DFT results

* wurtzite SiGe, under an applied pressure of 2 GPa: Tersoff (force field) volume 21 Å³ per atom
* HfNiGe (Pnma): rSCAN density of states within about 0.4 eV of the Fermi level 0.351 states/eV per atom
* VPd7 (I4/mmm): HISS elastic constant C33 236.3 GPa, elastic constant C44 87.13 GPa, Poisson's ratio (Hill average) 0.345, longitudinal speed of sound in a polycrystal 4.878 km/s, transverse speed of sound in a polycrystal 2.370 km/s, elastic Debye temperature 324.9 K
* NaTlS2 (P-6m2), with the lattice vectors of NaTlSe2: LDA calculated band gap 0.4 eV